Relaxed structures from a DFT study of interstitial O near the interface of amorphous HfO2 on amorphous InGaZnO4

They can include metastable forms and reference structures, such as a clean host or a free molecule. Learned potentials proposed many of the starting structures, and made any amorphous part.

A periodic cell (Ga20Hf40In20O161Zn20, charge +2), relaxed in r2SCAN:
261
Lattice="11 0 0 0 11 0 0 0 26.3517" pbc="T T T"
O 7.947 1.053 0.049
In 1.71 9.393 0.233
O 4.232 5.828 0.38
O 5.194 0.143 0.52
O 3.425 8.349 0.725
Ga 0.861 4.354 0.761
O 10.353 5.589 0.855
In 9.578 2.126 0.971
Zn 5.239 2.095 1.07
O 0.234 7.985 1.117
Zn 7.005 7.529 1.535
O 7.605 9.777 1.524
O 7.171 5.439 1.642
In 4.854 9.624 1.884
In 9.699 9.595 1.879
O 0.76 10.323 1.873
In 1.901 1.067 2.014
O 0.756 2.859 2.024
O 1.828 5.393 2.015
Zn 7.272 0.607 2.069
Ga 8.981 5.513 2.22
O 3.674 2.179 2.27
In 3.622 6.638 2.276
O 8.805 7.468 2.27
O 6.676 2.438 2.376
Ga 0.646 6.807 2.489
O 9.275 0.804 2.655
O 9.228 3.665 2.662
O 5.389 7.77 2.743
Zn 2.95 3.808 2.926
Zn 6.217 4.234 2.899
O 3.212 10.464 2.904
O 1.978 7.845 3.163
O 4.524 4.912 3.437
O 5.861 10.893 3.419
O 10.447 5.947 3.63
Ga 1.604 9.627 3.611
Zn 4.246 0.957 3.783
In 0.101 3.878 3.832
Zn 8.141 2.472 3.901
O 10.35 9.294 3.934
O 1.219 0.634 4.135
O 7.667 5.986 4.506
In 9.133 7.606 4.513
In 10.19 0.38 4.629
O 2 4.041 4.608
In 5.809 7.203 4.736
O 3.692 6.84 4.913
Ga 6.848 10.394 4.861
O 6.743 3.286 5.048
O 7.309 8.665 4.969
O 8.168 0.704 5.236
O 10.181 2.646 5.206
O 3.722 1.747 5.443
O 2.057 9.436 5.466
In 3.669 4.827 5.563
Ga 7.263 4.825 5.889
In 2.02 0.618 6.134
Zn 5.41 2.183 6.108
Ga 3.008 8.008 6.12
O 5.974 0.093 6.34
O 5.641 5.627 6.305
O 9.92 7.514 6.471
O 10.956 10.738 6.514
O 4.766 8.467 6.705
Zn 0.399 8.789 6.775
Ga 10.618 3.046 6.96
Ga 7.727 0.98 7.102
O 0.078 4.76 7.415
O 8.334 4.884 7.39
O 1.839 7.407 7.391
Ga 4.883 10.133 7.479
O 0.984 1.917 7.631
O 3.3 4.473 7.58
Ga 9.764 6.086 7.572
O 6.451 2.246 7.725
Zn 5.543 6.96 7.731
O 3.149 10.707 7.737
O 9.181 2.159 7.782
Zn 1.752 5.585 8.074
O 8.453 10.586 8.067
In 10.393 0.378 8.456
O 7.191 7.239 8.687
O 0.609 9.52 8.832
In 7.781 3.458 8.928
O 5.75 10.384 9.057
Zn 1.999 2.252 9.194
In 7.56 9.164 9.236
Ga 4.188 4.504 9.276
O 4.503 6.418 9.256
O 10.258 6.644 9.317
Ga 2.392 9.964 9.279
Zn 5.482 1.351 9.456
O 3.919 2.641 9.572
Ga 10.898 8.301 10.037
O 6.08 4.447 10.059
O 2.411 5.341 10.117
O 3.646 8.88 10.069
O 2.136 0.435 10.303
O 7.151 1.943 10.28
O 10.078 0.905 10.428
Ga 3.156 7.095 10.55
O 9.033 3.927 10.571
In 6.316 6.576 10.555
O 9.281 9.006 10.576
Ga 9.638 5.653 10.757
O 1.316 2.718 10.981
O 1.383 7.857 11.046
O 6.525 8.741 11.097
Ga 4.946 9.784 11.159
O 5.059 0.618 11.347
In 8.275 0.616 11.338
Zn 0.625 0.518 11.563
In 3.381 1.79 11.573
Ga 1.712 4.376 11.643
O 8.178 6.369 11.606
Zn 6.727 3.313 11.711
O 10.996 5.173 11.902
O 4.545 6.685 11.877
O 3.481 3.855 12.196
In 9.877 3.176 12.403
In 8.553 8.392 12.489
O 0.272 9.886 12.592
O 7.872 2.126 12.888
Ga 4.459 5.185 12.893
Ga 1.041 8.247 12.925
O 4.323 9.359 12.87
O 8.074 10.462 13.01
O 10.692 1.467 13.201
O 6.183 4.472 13.234
O 2.588 0.92 13.292
O 10.372 7.426 13.347
O 2.025 6.629 13.392
O 1.117 3.828 13.593
Zn 7.798 5.728 13.662
Zn 5.586 8.26 13.681
O 7.265 7.55 13.842
Zn 10.15 10.621 13.92
O 9.366 4.52 13.991
Hf 0.214 5.68 14.092
Zn 3.236 10.261 14.117
Hf 1.356 2.013 14.4
Hf 7.348 0.952 14.575
O 4.252 5.453 14.739
O 1.874 8.784 14.709
O 5.574 2.233 15.115
Hf 3.023 7.106 15.247
Hf 5.657 4.2 15.411
O 8.834 10.811 15.386
O 0.563 0.223 15.542
O 4.775 8.145 15.493
O 8.347 2.312 15.7
O 7.335 5.211 15.739
O 1.618 5.66 15.727
O 5.982 10.81 15.697
O 2.808 2.485 15.801
O 0.014 2.706 15.897
O 10.174 5.943 15.903
O 3.215 10.659 16.049
Hf 9.226 4.172 16.193
Hf 4.474 1.116 16.515
Hf 9.889 1.082 16.533
O 7.59 7.867 16.719
Hf 1.361 9.649 16.657
Hf 5.962 9.116 16.928
O 2.444 7.754 17.139
O 10.827 8.208 17.061
Hf 1.623 3.141 17.386
O 5.408 4.518 17.413
Hf 0.619 6.336 17.369
O 10.862 4.257 17.624
Hf 6.975 6.183 17.693
O 10.246 10.543 17.83
O 5.831 1.675 18.04
O 8.357 4.627 17.976
Hf 9.042 8.755 18.006
O 5.326 7.482 18.134
O 3.341 2.067 18.173
O 7.453 10.053 18.201
O 9.328 2.002 18.271
O 2.209 4.891 18.269
O 2.094 10.101 18.431
O 4.856 10.132 18.408
O 0.919 1.77 18.656
Hf 4.837 3.248 18.971
O 8.222 7.122 19.012
Hf 3.616 8.472 19.098
O 10.84 6.008 19.329
Hf 9.867 3.796 19.357
Hf 9.963 0.539 19.623
Hf 6.346 0.273 19.656
Hf 2.556 0.731 19.694
O 1.848 7.608 19.765
O 10.05 8.76 19.849
O 6.392 3.46 20.241
O 4.181 5.156 20.192
Hf 1.754 5.486 20.189
O 4.627 1.427 20.359
O 7.245 2.272 20.394
O 3.472 3.874 20.502
O 8.268 10.98 20.53
O 0.662 0.088 20.647
O 8.762 4.873 20.606
O 3.11 9.95 20.616
O 0.554 3.976 20.693
Hf 9.386 6.843 20.704
O 9.883 2.192 20.764
O 4.329 7.733 20.866
Hf 0.864 9.02 20.994
O 2.349 1.935 21.395
O 6.054 10.07 21.387
O 0.055 7.205 21.844
O 8.041 7.825 21.845
Hf 0.484 2.274 21.954
Hf 7.552 3.907 21.958
O 2.35 5.917 22.031
O 6.337 5.524 22.122
Hf 4.415 6.093 22.219
Hf 4.195 2.298 22.349
Hf 4.22 9.378 22.318
Hf 8.026 9.809 22.274
O 10.127 9.683 22.464
O 2.134 8.717 22.582
O 4.143 0.325 22.891
O 6.216 2.602 22.969
O 4.101 4.231 23.135
O 8.638 5.402 23.082
O 8.854 2.838 23.227
O 5.181 7.709 23.281
Hf 1.391 7.038 23.439
O 0.711 0.831 23.495
O 0.506 3.429 23.579
Hf 7.239 6.858 23.622
O 8.571 0.196 23.917
O 7.433 8.887 24.032
O 3.311 2.153 24.338
Hf 10.431 10.449 24.343
Hf 9.759 4.313 24.39
O 3.08 6.395 24.396
Hf 7.446 1.951 24.527
O 6.161 0.34 24.598
O 10.994 6.048 24.585
O 3.836 9.391 24.613
O 5.801 5.841 24.808
O 0.606 8.646 24.866
Hf 4.17 0.316 24.992
Hf 1.257 2.043 25.084
Hf 3.991 4.366 25.175
O 8.351 6.583 25.381
Hf 4.51 7.503 25.429
O 8.224 3.612 25.567
O 5.499 3.175 25.844
Hf 7.329 10.044 25.777
O 10.828 0.765 25.914
Hf 10.108 7.303 25.908
O 9.345 9.334 25.92
O 10.75 3.284 25.983
O 2.246 3.76 26.016
O 2.41 0.485 26.201
Zn 6.846 4.849 26.181
O 6.102 8.419 26.342

A periodic cell (Ga20Hf40In20O161Zn20, charge +1, net moment 1 μB), relaxed in r2SCAN:
261
Lattice="11 0 0 0 11 0 0 0 26.3517" pbc="T T T"
O 7.875 1.046 0.045
O 6.092 8.396 0.115
In 1.716 9.289 0.267
O 5.164 0.072 0.49
O 4.375 5.751 0.549
O 3.452 8.265 0.717
Ga 0.879 4.314 0.754
In 9.523 2.178 0.898
O 10.396 5.607 0.917
Zn 5.243 2.019 1.015
O 0.202 7.966 1.109
O 7.654 9.787 1.519
Zn 7.002 7.535 1.641
O 7.196 5.452 1.7
In 1.882 1.036 1.939
In 4.841 9.575 1.871
In 9.707 9.565 1.876
O 0.737 10.297 1.859
O 0.738 2.829 2.009
O 1.853 5.361 2
Zn 7.285 0.603 2.072
O 3.664 2.141 2.211
O 6.641 2.432 2.345
Ga 9 5.527 2.275
O 8.807 7.479 2.344
In 3.626 6.624 2.36
Ga 0.632 6.751 2.453
O 9.261 0.861 2.646
O 9.223 3.672 2.653
O 5.385 7.769 2.822
Zn 2.957 3.755 2.926
Zn 6.198 4.22 2.892
O 3.19 10.434 2.87
O 1.941 7.828 3.14
O 5.855 10.875 3.397
O 4.511 4.862 3.48
Ga 1.571 9.617 3.603
Zn 4.223 0.931 3.739
O 10.461 5.931 3.661
In 0.105 3.851 3.813
Zn 8.142 2.468 3.862
O 10.364 9.314 3.942
O 1.22 0.639 4.105
O 7.677 6.015 4.548
In 9.149 7.623 4.545
In 10.188 0.406 4.607
O 1.997 4.016 4.6
In 5.82 7.231 4.804
O 3.682 6.832 4.906
Ga 6.844 10.409 4.851
O 6.758 3.295 5.024
O 7.326 8.691 4.999
O 8.162 0.716 5.229
O 10.185 2.652 5.209
O 3.731 1.75 5.399
O 2.052 9.439 5.447
In 3.66 4.815 5.566
Ga 7.263 4.826 5.893
In 2.014 0.641 6.102
Zn 5.42 2.182 6.071
Ga 2.995 8.009 6.105
O 5.96 0.105 6.326
O 5.637 5.625 6.324
O 9.925 7.538 6.494
O 10.957 10.763 6.5
O 4.763 8.469 6.687
Zn 0.399 8.816 6.784
Ga 10.624 3.074 6.956
Ga 7.729 1 7.092
O 0.07 4.785 7.436
O 8.333 4.905 7.395
O 1.837 7.431 7.39
Ga 4.868 10.143 7.463
O 0.993 1.944 7.608
O 3.283 4.506 7.584
Ga 9.755 6.113 7.596
O 6.454 2.269 7.7
Zn 5.537 6.969 7.747
O 3.134 10.722 7.7
O 9.182 2.183 7.771
Zn 1.74 5.618 8.099
O 8.446 10.606 8.06
In 10.389 0.404 8.442
O 7.189 7.272 8.684
O 0.583 9.542 8.825
In 7.788 3.48 8.925
O 5.735 10.411 9.039
Zn 2.009 2.285 9.169
Ga 2.365 9.997 9.25
Ga 4.189 4.532 9.274
O 4.502 6.439 9.271
O 10.241 6.69 9.335
In 7.551 9.196 9.25
Zn 5.492 1.396 9.435
O 3.924 2.675 9.547
O 6.086 4.476 10.025
O 3.634 8.898 9.977
O 2.39 5.397 10.116
Ga 10.879 8.351 10.069
O 2.141 0.47 10.273
O 7.167 1.962 10.267
O 10.089 0.945 10.404
Ga 3.14 7.143 10.545
O 9 3.981 10.589
In 6.322 6.595 10.555
O 9.254 9.053 10.595
Ga 9.613 5.705 10.781
O 1.333 2.76 10.951
O 1.381 7.913 11.056
O 6.476 8.773 11.088
Ga 4.907 9.846 11.075
O 5.056 0.67 11.302
In 8.304 0.652 11.346
Zn 0.642 0.609 11.556
In 3.384 1.836 11.562
Ga 1.692 4.415 11.645
O 8.165 6.442 11.625
Zn 6.754 3.347 11.7
O 10.981 5.219 11.903
O 4.54 6.742 11.888
O 3.484 3.91 12.148
In 9.851 3.234 12.437
In 8.554 8.448 12.541
O 0.253 9.946 12.541
O 4.197 9.402 12.742
O 7.909 2.169 12.877
Ga 4.459 5.215 12.885
Ga 1.034 8.324 12.937
O 8.07 10.508 13.016
O 10.743 1.549 13.185
O 6.188 4.531 13.165
O 2.611 0.99 13.291
O 10.366 7.487 13.349
O 1.995 6.683 13.406
Zn 5.487 8.224 13.426
O 1.14 3.907 13.58
Zn 7.75 5.804 13.73
O 7.194 7.633 13.852
Zn 10.226 10.708 13.924
O 9.354 4.597 13.985
Hf 0.192 5.729 14.111
Zn 3.266 10.308 14.115
Hf 1.409 2.103 14.428
Hf 7.407 0.979 14.601
O 4.236 5.499 14.716
O 1.825 8.847 14.704
O 5.641 2.256 15.054
Hf 2.97 7.128 15.224
O 4.698 8.212 15.275
Hf 5.657 4.232 15.392
O 8.937 10.874 15.385
O 0.635 0.298 15.486
O 8.415 2.356 15.709
O 7.316 5.23 15.732
O 6.074 10.834 15.696
O 2.869 2.598 15.801
O 1.603 5.678 15.772
O 0.092 2.764 15.919
O 10.157 6.013 15.902
O 3.316 10.723 16.016
Hf 9.179 4.254 16.196
Hf 4.515 1.23 16.494
Hf 9.98 1.143 16.558
Hf 5.864 9.018 16.704
Hf 1.293 9.724 16.654
O 7.547 8.031 16.92
O 2.409 7.865 17.093
O 10.81 8.255 17.119
O 5.362 4.27 17.329
Hf 1.743 3.322 17.421
Hf 0.573 6.378 17.425
O 10.856 4.316 17.609
O 10.477 10.6 17.82
O 5.108 7.426 17.857
O 5.87 1.527 18.015
O 8.322 4.603 17.983
Hf 6.825 6.117 18.064
Hf 9.068 8.751 18.135
O 3.46 2.206 18.198
O 9.339 1.992 18.296
O 2.235 10.247 18.31
O 2.069 5.146 18.388
O 5.101 9.982 18.415
O 7.974 10.398 18.567
O 1.015 1.989 18.668
Hf 3.544 8.555 18.874
Hf 5.187 3.205 19.093
O 8.2 7.146 19.162
Hf 9.87 3.802 19.321
O 10.676 6.046 19.347
Hf 9.699 0.45 19.625
Hf 2.54 0.83 19.631
Hf 6.348 0.273 19.707
O 5.934 5.33 19.665
O 1.769 7.704 19.688
O 3.506 4.371 20.036
O 10.045 8.822 19.974
O 6.813 2.492 20.16
O 4.538 1.277 20.348
Hf 1.571 5.658 20.342
O 4.393 7.75 20.525
O 0.532 0.142 20.598
O 8.675 4.775 20.586
O 2.984 9.927 20.579
O 0.493 4.014 20.748
O 9.735 2.206 20.757
O 8.148 0.175 20.91
Hf 9.353 6.698 20.905
Hf 0.874 9.071 20.996
O 4.423 3.87 21.088
O 2.308 1.994 21.349
Hf 4.807 5.98 21.385
O 6.008 9.961 21.397
Hf 7.477 3.561 21.712
O 0.285 6.948 21.751
O 7.912 7.803 21.82
Hf 0.413 2.212 21.859
O 2.754 5.956 21.998
Hf 4.22 9.196 22.185
O 6.455 5.197 22.322
Hf 4.111 2.083 22.367
Hf 7.928 9.763 22.36
O 2.138 8.659 22.585
O 10.075 9.504 22.56
O 4.051 0.115 22.87
O 6.1 2.429 22.884
O 8.977 5.686 22.887
O 5.148 7.393 22.955
O 8.64 2.926 23.242
O 0.627 0.78 23.445
O 3.672 3.873 23.439
Hf 1.593 6.934 23.441
O 0.373 3.345 23.527
Hf 7.261 6.73 23.541
O 8.515 0.093 23.997
O 7.252 8.754 24.089
O 3.211 1.929 24.302
Hf 9.703 4.396 24.321
Hf 10.405 10.382 24.347
O 3.976 9.184 24.526
O 6.108 0.297 24.585
Hf 7.27 2.005 24.589
O 0.129 5.994 24.593
O 3.015 6.29 24.723
O 5.858 5.84 24.895
O 0.648 8.597 24.872
Hf 4.125 0.125 24.952
Hf 1.173 2.022 25.016
O 8.475 6.331 25.29
Hf 4.006 4.406 25.39
Hf 4.588 7.427 25.413
O 8.258 3.585 25.623
O 5.548 3.058 25.739
Hf 10.176 7.25 25.85
Hf 7.311 10.015 25.773
O 10.773 0.798 25.905
O 10.761 3.355 25.933
O 9.316 9.224 25.874
O 2.372 0.331 26.149
O 2.308 3.605 26.101
Zn 6.989 4.936 26.213

A periodic cell (Ga20Hf40In20O161Zn20), relaxed in r2SCAN:
261
Lattice="11 0 0 0 11 0 0 0 26.3517" pbc="T T T"
O 7.879 1.072 0.061
O 6.044 8.431 0.117
In 1.716 9.327 0.254
O 5.16 0.128 0.505
O 4.385 5.726 0.463
Ga 0.857 4.356 0.722
O 3.432 8.282 0.695
In 9.537 2.177 0.903
O 10.376 5.623 0.914
Zn 5.231 2.072 1.019
O 0.191 7.987 1.131
O 7.625 9.803 1.539
Zn 6.969 7.515 1.598
O 7.178 5.444 1.684
In 4.838 9.584 1.839
In 1.874 1.062 1.932
In 9.689 9.581 1.875
O 0.735 10.313 1.867
O 0.729 2.855 1.986
O 1.836 5.377 1.995
Zn 7.261 0.624 2.066
O 3.65 2.176 2.216
In 3.629 6.621 2.231
Ga 8.983 5.533 2.254
O 8.773 7.478 2.32
O 6.62 2.447 2.37
Ga 0.636 6.78 2.474
O 9.25 0.879 2.66
O 9.214 3.683 2.653
O 5.359 7.764 2.799
Zn 2.944 3.799 2.907
Zn 6.187 4.239 2.898
O 3.196 10.459 2.853
O 1.968 7.838 3.139
O 5.843 10.88 3.404
O 4.504 4.898 3.477
Ga 1.604 9.628 3.589
Zn 4.226 0.955 3.726
O 10.45 5.95 3.658
In 0.092 3.863 3.799
Zn 8.137 2.468 3.858
O 10.323 9.313 3.941
O 1.218 0.642 4.109
O 7.657 6 4.534
In 9.116 7.622 4.531
In 10.184 0.399 4.606
O 1.984 4.015 4.594
In 5.782 7.201 4.771
Ga 6.83 10.396 4.849
O 6.766 3.281 5.043
O 3.662 6.829 4.953
O 7.285 8.669 5
O 8.161 0.693 5.238
O 10.184 2.655 5.204
O 3.732 1.753 5.404
O 2.051 9.445 5.447
In 3.642 4.814 5.565
Ga 7.259 4.822 5.895
In 2.015 0.64 6.101
Zn 5.423 2.175 6.077
Ga 2.986 8.018 6.132
O 5.96 0.099 6.334
O 5.632 5.613 6.326
O 9.909 7.536 6.485
O 10.954 10.762 6.505
O 4.75 8.473 6.716
Zn 0.381 8.817 6.778
Ga 10.624 3.073 6.949
Ga 7.729 0.987 7.093
O 0.069 4.785 7.431
O 8.335 4.9 7.394
O 1.815 7.443 7.41
Ga 4.867 10.146 7.476
O 0.992 1.943 7.611
O 3.272 4.5 7.587
Ga 9.754 6.113 7.592
O 6.456 2.256 7.711
Zn 5.545 6.969 7.737
O 3.132 10.729 7.71
O 9.185 2.177 7.769
Zn 1.736 5.621 8.104
O 8.449 10.603 8.076
In 10.392 0.406 8.449
O 7.197 7.265 8.682
O 0.58 9.545 8.835
In 7.793 3.471 8.928
O 5.739 10.408 9.049
Zn 2.015 2.281 9.17
Ga 4.194 4.527 9.269
O 4.509 6.434 9.266
O 10.252 6.684 9.332
In 7.555 9.187 9.258
Ga 2.364 9.992 9.255
Zn 5.498 1.392 9.444
O 3.929 2.669 9.55
O 6.093 4.465 10.015
O 3.636 8.895 9.984
O 2.397 5.391 10.114
Ga 10.886 8.344 10.074
O 2.145 0.465 10.283
O 7.177 1.951 10.277
O 10.094 0.937 10.417
Ga 3.15 7.135 10.544
O 9.03 3.963 10.575
In 6.332 6.582 10.554
O 9.261 9.043 10.605
Ga 9.632 5.688 10.777
O 1.337 2.756 10.951
O 1.388 7.902 11.06
O 6.476 8.759 11.085
Ga 4.913 9.836 11.085
O 5.058 0.663 11.309
In 8.309 0.629 11.357
Zn 0.65 0.596 11.567
In 3.385 1.829 11.572
Ga 1.706 4.408 11.647
O 8.182 6.426 11.612
Zn 6.758 3.315 11.709
O -0.001 5.21 11.904
O 4.547 6.73 11.882
O 3.495 3.904 12.142
In 9.869 3.209 12.43
In 8.568 8.425 12.553
O 0.274 9.93 12.552
O 4.208 9.392 12.755
O 7.931 2.145 12.882
Ga 4.473 5.206 12.885
Ga 1.053 8.307 12.95
O 8.054 10.478 13.017
O 6.195 4.508 13.148
O 10.771 1.533 13.192
O 2.627 0.987 13.308
O 2.014 6.674 13.411
O 10.383 7.472 13.355
Zn 5.498 8.218 13.446
O 1.164 3.895 13.587
Zn 7.761 5.764 13.735
O 7.197 7.589 13.831
Zn 10.271 10.692 13.949
O 9.38 4.573 13.975
Hf 0.21 5.711 14.114
Zn 3.282 10.299 14.132
Hf 1.427 2.099 14.457
Hf 7.417 0.939 14.611
O 4.254 5.488 14.712
O 1.843 8.83 14.728
O 5.654 2.233 15.045
Hf 2.995 7.117 15.235
O 4.717 8.193 15.291
Hf 5.662 4.205 15.404
O 8.964 10.849 15.378
O 0.662 0.282 15.506
O 8.421 2.32 15.721
O 7.338 5.167 15.711
O 6.079 10.807 15.696
O 2.884 2.592 15.828
O 1.631 5.667 15.78
O 0.084 2.744 15.921
O 10.175 5.986 15.897
O 3.328 10.719 16.028
Hf 9.198 4.215 16.196
Hf 4.532 1.222 16.499
Hf 9.993 1.118 16.571
Hf 5.904 8.977 16.732
Hf 1.323 9.718 16.691
O 7.639 8.121 16.833
O 2.454 7.837 17.127
O 10.845 8.234 17.118
O 5.36 4.192 17.331
Hf 0.58 6.353 17.414
Hf 1.775 3.301 17.476
O 10.888 4.305 17.608
O 10.507 10.577 17.831
O 5.221 7.348 17.855
O 5.861 1.4 18.019
O 8.358 4.56 17.977
Hf 9.078 8.742 18.118
Hf 6.787 5.996 18.167
O 9.369 1.974 18.3
O 3.475 2.206 18.251
O 2.302 10.226 18.33
O 2.082 5.088 18.47
O 5.125 9.841 18.487
O 7.996 10.399 18.563
O 1.038 1.964 18.696
Hf 3.519 8.473 18.916
Hf 5.247 3.122 19.141
O 8.153 7.143 19.149
Hf 9.917 3.788 19.323
O 10.649 6.093 19.319
Hf 9.681 0.427 19.641
Hf 6.326 0.186 19.733
Hf 2.584 0.796 19.681
O 6.04 5.068 19.714
O 1.617 7.865 19.688
O 3.656 6.39 19.803
O 9.963 8.873 20.009
O 6.871 2.391 20.147
Hf 1.519 5.839 20.345
O 4.574 1.212 20.368
O 0.533 0.133 20.596
O 8.725 4.763 20.587
O 4.37 7.456 20.601
O 3.077 9.869 20.608
O 0.541 4.046 20.714
O 9.742 2.2 20.759
O 4.206 3.738 20.811
O 8.122 0.141 20.928
Hf 9.3 6.714 20.898
Hf 0.767 9.118 21.066
O 2.303 1.93 21.398
O 5.965 9.872 21.437
Hf 7.505 3.536 21.666
Hf 4.623 5.568 21.657
O 0.197 7.027 21.753
O 7.889 7.82 21.833
Hf 0.424 2.282 21.859
O 2.536 5.908 22.09
Hf 4.135 2.284 22.345
O 6.511 5.188 22.308
Hf 4.154 9.301 22.343
Hf 7.903 9.758 22.386
O 2.091 8.701 22.625
O 10.061 9.534 22.591
O 4.051 0.229 22.891
O 6.162 2.398 22.861
O 8.978 5.724 22.887
O 5.05 7.438 23.095
O 8.689 2.94 23.206
O 4.146 4.248 23.242
O 0.602 0.828 23.456
O 0.402 3.413 23.523
Hf 7.243 6.737 23.548
Hf 1.516 6.973 23.483
O 8.508 0.139 24.006
O 7.257 8.771 24.119
O 3.238 2.1 24.313
Hf 9.68 4.432 24.316
Hf 10.392 10.434 24.377
O 6.112 0.318 24.598
Hf 7.322 1.995 24.551
O 0.084 6.03 24.63
O 3.927 9.307 24.569
O 2.942 6.352 24.745
O 5.869 5.862 24.879
O 0.601 8.647 24.902
Hf 4.117 0.276 24.953
Hf 1.183 2.073 25.009
Hf 3.995 4.374 25.225
O 8.454 6.365 25.291
Hf 4.57 7.441 25.325
O 8.224 3.615 25.574
O 5.548 3.079 25.737
Hf 7.277 10.037 25.794
O 10.78 0.822 25.926
O 10.726 3.368 25.924
Hf 10.131 7.284 25.881
O 9.292 9.271 25.91
O 2.254 3.696 26.027
O 2.361 0.405 26.156
Zn 6.878 4.869 26.22
